- gaseous Cu(acac)(thf), name: (acetylacetonato)(tetrahydrofuran)copper: G0W0@ωB97X-D3(BJ)//ωB97X-D3(BJ) (remark: not checked against measurements) BE of occupied level 25 (levels counted from the highest, degeneracies grouped) 18.5 eV, BE of occupied level 26 (levels counted from the highest, degeneracies grouped) 20.4 eV, BE of occupied level 27 (levels counted from the highest, degeneracies grouped) 20.5 eV, BE of occupied level 28 (levels counted from the highest, degeneracies grouped) 21.8 eV, BE of occupied level 29 (levels counted from the highest, degeneracies grouped) 23.2 eV, BE of occupied level 30 (levels counted from the highest, degeneracies grouped) 23.8 eV
- gaseous IrF3Cl, name: chlorotrifluoroiridium: G0W0@ωB97X-D3(BJ)//ωB97X-D3(BJ) (remark: not checked against measurements) BE of occupied level 25 (levels counted from the highest, degeneracies grouped) 37.1 eV